Simulation summary

Crystal; Space group; Case; Theory; Result
orthorhombic Hg2ZnS3; Cmc21; (100) slab, 6.0 Å thin film; DFT-PBEsol; surface energy γ 0.28 J/m^2
rhombohedral K3TaSeTe3; R3m; neutral Ta-on-Te antisite defect, 32-atom supercell; r²SCAN0; "theoretical maximum bandgap in the neighbourhood of the Fermi energy 1.925 eV; theoretical energy separation between the highest filled and lowest empty states 1.925 eV; net spin magnetisation per cell 3 μ_B; largest on-site spin moment 1.371 μ_B"